Calculated properties

bare Cu(111) vs. the (0001) face of β-Si3N4 with 6.0 OH and 6.0 NH per nm², initial uptake of HfCl4 after the inhibitor acetylacetone (enol) (100 Pa; a full layer wherever it stays), partial pressure of the precursor: 10 Pa by transition-state theory on rev-vdW-DF2//r2SCAN+rVV10 (no better than guessing on published processes) (remark: this method missed its lab check on sticking probabilities; first steps on ideal surfaces, not a film's selectivity; the limits are for a further step that takes 1 s or no time; the slab has a lower form; this approach missed its lab check on selectivity; uptake on Cu(111) may be too high; uptake on hydroxylated Si3N4 may be too low) -> lower bound on log₁₀(r_Cu(111)/r_Si3N4) for hydroxylated Si3N4 at 150 °C -8.8, lower bound on log₁₀(r_Cu(111)/r_Si3N4) for hydroxylated Si3N4 at 250 °C -1.8, lower bound on log₁₀(r_Cu(111)/r_Si3N4) for hydroxylated Si3N4 at 350 °C -3.3, upper end of the estimated range of log10 of the Cu(111) versus hydroxylated Si3N4 uptake-rate ratio at 150 °C 9.2, upper end of the estimated range of log10 of the Cu(111) versus hydroxylated Si3N4 uptake-rate ratio at 250 °C 8.4, upper end of the estimated range of log10 of the Cu(111) versus hydroxylated Si3N4 uptake-rate ratio at 350 °C 7.7